CdGeN2 [I-42d], absolute temperature 600 K
functional: DFT-r2SCAN
lattice contribution to the thermal conductivity along a within one grain of size 100 nm: 5.6 W/m-K
intragranular κ_lat along the b axis (grain size 100 nm): 5.6 W/m-K
intragranular κ_lat along the c axis (grain size 100 nm): 5.0 W/m-K

Y3In3TiS8 [R-3m], at 300 K
functional: r2SCAN+rVV10
lattice contribution to the thermal conductivity along a within one grain of size 100 nm: 0.91 W/m-K
intragranular κ_lat along the b axis (grain size 100 nm): 0.91 W/m-K
intragranular κ_lat along the c axis (grain size 100 nm): 0.36 W/m-K

calcium nickel ruthenium oxide (CaNiRuO6) [C2], absolute temperature 600 K
functional: r2SCAN+U
lattice contribution to the thermal conductivity along a within one grain of size 100 nm: 2.9 W/m-K
intragranular κ_lat along the b axis (grain size 100 nm): 2.5 W/m-K
intragranular κ_lat along the c axis (grain size 100 nm): 1.4 W/m-K

BaH2O14P4Si [P-1], absolute temperature 300 K
functional: DFT-r2SCAN
lattice contribution to the thermal conductivity along a within one grain of size 100 nm: 3.2 W/m-K
intragranular κ_lat along the b axis (grain size 100 nm): 2.5 W/m-K
intragranular κ_lat along the c axis (grain size 100 nm): 1.2 W/m-K

copper mercury aluminum telluride (CuHg2AlTe4) [Pmn2_1], absolute temperature 300 K
functional: r2SCAN+rVV10
lattice contribution to the thermal conductivity along a within one grain of size 100 nm: 0.93 W/m-K
intragranular κ_lat along the b axis (grain size 100 nm): 0.49 W/m-K
intragranular κ_lat along the c axis (grain size 100 nm): 0.58 W/m-K

Cu2GeNiO4 [P2/m], absolute temperature 300 K
functional: r2SCAN+U
lattice contribution to the thermal conductivity along a within one grain of size 100 nm: 9.5 W/m-K
intragranular κ_lat along the b axis (grain size 100 nm): 10 W/m-K
intragranular κ_lat along the c axis (grain size 100 nm): 16 W/m-K

As2CuO6 [C2/m], absolute temperature 300 K
functional: DFT-r2SCAN
lattice contribution to the thermal conductivity along a within one grain of size 100 nm: 12 W/m-K
intragranular κ_lat along the b axis (grain size 100 nm): 12 W/m-K
intragranular κ_lat along the c axis (grain size 100 nm): 5.6 W/m-K

CrBON [Pmc21], at 300 K
functional: DFT-r2SCAN
lattice contribution to the thermal conductivity along a within one grain of size 100 nm: 31 W/m-K
intragranular κ_lat along the b axis (grain size 100 nm): 11 W/m-K
intragranular κ_lat along the c axis (grain size 100 nm): 11 W/m-K

magnesium telluride (MgTe) [R-3m], absolute temperature 300 K
functional: r2SCAN+rVV10
lattice contribution to the thermal conductivity along a within one grain of size 100 nm: 5.0 W/m-K
intragranular κ_lat along the b axis (grain size 100 nm): 5.0 W/m-K
intragranular κ_lat along the c axis (grain size 100 nm): 0.81 W/m-K

LaYTe3 [Cmcm], at 600 K
functional: r2SCAN+rVV10
lattice contribution to the thermal conductivity along a within one grain of size 100 nm: 0.82 W/m-K
intragranular κ_lat along the b axis (grain size 100 nm): 0.45 W/m-K
intragranular κ_lat along the c axis (grain size 100 nm): 0.65 W/m-K

HfNb3O6 [R-3], at 600 K
functional: DFT-r2SCAN
lattice contribution to the thermal conductivity along a within one grain of size 100 nm: 3.4 W/m-K
intragranular κ_lat along the b axis (grain size 100 nm): 3.4 W/m-K
intragranular κ_lat along the c axis (grain size 100 nm): 3.7 W/m-K

barium strontium ruthenium oxide (Ba3SrRu2O9) [P-3m1], absolute temperature 300 K
functional: DFT-r2SCAN
lattice contribution to the thermal conductivity along a within one grain of size 100 nm: 2.0 W/m-K
intragranular κ_lat along the b axis (grain size 100 nm): 2.0 W/m-K
intragranular κ_lat along the c axis (grain size 100 nm): 1.5 W/m-K

MgB4O7 [Cmcm], at 300 K
functional: DFT-r2SCAN
lattice contribution to the thermal conductivity along a within one grain of size 100 nm: 14 W/m-K
intragranular κ_lat along the b axis (grain size 100 nm): 15 W/m-K
intragranular κ_lat along the c axis (grain size 100 nm): 23 W/m-K

SrUO4 [R-3m], at 600 K
functional: DFT-r2SCAN
lattice contribution to the thermal conductivity along a within one grain of size 100 nm: 3.6 W/m-K
intragranular κ_lat along the b axis (grain size 100 nm): 3.6 W/m-K
intragranular κ_lat along the c axis (grain size 100 nm): 3.4 W/m-K

AgCu2S4Sb [I-42m], absolute temperature 300 K
functional: DFT-r2SCAN
lattice contribution to the thermal conductivity along a within one grain of size 100 nm: 1.2 W/m-K
intragranular κ_lat along the b axis (grain size 100 nm): 1.2 W/m-K
intragranular κ_lat along the c axis (grain size 100 nm): 0.87 W/m-K

Gd2Be2GeO7 [P-421m], at 600 K
functional: DFT-r2SCAN
lattice contribution to the thermal conductivity along a within one grain of size 100 nm: 2.4 W/m-K
intragranular κ_lat along the b axis (grain size 100 nm): 2.4 W/m-K
intragranular κ_lat along the c axis (grain size 100 nm): 2.2 W/m-K

P2PtS6 [R3], absolute temperature 300 K
functional: r2SCAN+rVV10
lattice contribution to the thermal conductivity along a within one grain of size 100 nm: 6.9 W/m-K
intragranular κ_lat along the b axis (grain size 100 nm): 6.9 W/m-K
intragranular κ_lat along the c axis (grain size 100 nm): 1.0 W/m-K

AsMnO4 [P2_1/c], absolute temperature 600 K
functional: r2SCAN+U
lattice contribution to the thermal conductivity along a within one grain of size 100 nm: 2.0 W/m-K
intragranular κ_lat along the b axis (grain size 100 nm): 1.9 W/m-K
intragranular κ_lat along the c axis (grain size 100 nm): 2.1 W/m-K

niobium oxide (NbO2) [C2], absolute temperature 600 K
functional: DFT-r2SCAN
remark: metallic, and in good metals electrons carry most of the heat; the lattice part leaves out scattering by electrons, so may be too high
lattice contribution to the thermal conductivity along a within one grain of size 100 nm: 2.4 W/m-K
intragranular κ_lat along the b axis (grain size 100 nm): 2.7 W/m-K
intragranular κ_lat along the c axis (grain size 100 nm): 2.0 W/m-K

strontium gallium sulfide (SrGa4S7) [Pmn2_1], absolute temperature 300 K
functional: DFT-r2SCAN
lattice contribution to the thermal conductivity along a within one grain of size 100 nm: 0.61 W/m-K
intragranular κ_lat along the b axis (grain size 100 nm): 0.96 W/m-K
intragranular κ_lat along the c axis (grain size 100 nm): 0.89 W/m-K

cerium chromium sulfide (CeCrS3) [Pnma], absolute temperature 300 K
functional: DFT-r2SCAN
lattice contribution to the thermal conductivity along a within one grain of size 100 nm: 1.9 W/m-K
intragranular κ_lat along the b axis (grain size 100 nm): 5.8 W/m-K
intragranular κ_lat along the c axis (grain size 100 nm): 2.0 W/m-K

potassium gold oxide (KAuO2) [Pmmm], absolute temperature 600 K
functional: DFT-r2SCAN
lattice contribution to the thermal conductivity along a within one grain of size 100 nm: 11 W/m-K
intragranular κ_lat along the b axis (grain size 100 nm): 0.90 W/m-K
intragranular κ_lat along the c axis (grain size 100 nm): 1.1 W/m-K

KH2PO3S [Cm], at 300 K
functional: DFT-r2SCAN
lattice contribution to the thermal conductivity along a within one grain of size 100 nm: 1.2 W/m-K
intragranular κ_lat along the b axis (grain size 100 nm): 1.6 W/m-K
intragranular κ_lat along the c axis (grain size 100 nm): 0.84 W/m-K

lutetium copper oxide (LuCuO2) [P6_3/mmc], absolute temperature 600 K
functional: DFT-r2SCAN
lattice contribution to the thermal conductivity along a within one grain of size 100 nm: 5.1 W/m-K
intragranular κ_lat along the b axis (grain size 100 nm): 5.1 W/m-K
intragranular κ_lat along the c axis (grain size 100 nm): 5.3 W/m-K

P2PtSi3 [P1], absolute temperature 300 K
functional: DFT-r2SCAN
lattice contribution to the thermal conductivity along a within one grain of size 100 nm: 7.9 W/m-K
intragranular κ_lat along the b axis (grain size 100 nm): 8.6 W/m-K
intragranular κ_lat along the c axis (grain size 100 nm): 7.6 W/m-K

NOPTh2 [P3m1], absolute temperature 600 K
functional: DFT-r2SCAN
lattice contribution to the thermal conductivity along a within one grain of size 100 nm: 4.7 W/m-K
intragranular κ_lat along the b axis (grain size 100 nm): 4.7 W/m-K
intragranular κ_lat along the c axis (grain size 100 nm): 3.2 W/m-K

Ga2S3 [Imm2], at 300 K
functional: DFT-r2SCAN
lattice contribution to the thermal conductivity along a within one grain of size 100 nm: 13 W/m-K
intragranular κ_lat along the b axis (grain size 100 nm): 5.1 W/m-K
intragranular κ_lat along the c axis (grain size 100 nm): 4.4 W/m-K

magnesium zinc nitride (MgZn2N2) [P-3m1], absolute temperature 300 K
functional: DFT-r2SCAN
lattice contribution to the thermal conductivity along a within one grain of size 100 nm: 3.0 W/m-K
intragranular κ_lat along the b axis (grain size 100 nm): 3.0 W/m-K
intragranular κ_lat along the c axis (grain size 100 nm): 3.2 W/m-K

CdOSSr [P6_3mc], absolute temperature 300 K
functional: DFT-r2SCAN
lattice contribution to the thermal conductivity along a within one grain of size 100 nm: 3.7 W/m-K
intragranular κ_lat along the b axis (grain size 100 nm): 3.7 W/m-K
intragranular κ_lat along the c axis (grain size 100 nm): 2.3 W/m-K

ordered Hf0.5Zr0.5O2 [I4_1md], absolute temperature 300 K
functional: DFT-r2SCAN
lattice contribution to the thermal conductivity along a within one grain of size 100 nm: 8.2 W/m-K
intragranular κ_lat along the b axis (grain size 100 nm): 8.2 W/m-K
intragranular κ_lat along the c axis (grain size 100 nm): 11 W/m-K

silver iridium chloride (AgIrCl6) [C2], absolute temperature 300 K
functional: r2SCAN+rVV10
lattice contribution to the thermal conductivity along a within one grain of size 100 nm: 1.2 W/m-K
intragranular κ_lat along the b axis (grain size 100 nm): 1.1 W/m-K
intragranular κ_lat along the c axis (grain size 100 nm): 0.57 W/m-K

ZnV3O8 [Iba2], at 600 K
functional: r2SCAN+U
lattice contribution to the thermal conductivity along a within one grain of size 100 nm: 1.4 W/m-K
intragranular κ_lat along the b axis (grain size 100 nm): 1.4 W/m-K
intragranular κ_lat along the c axis (grain size 100 nm): 1.5 W/m-K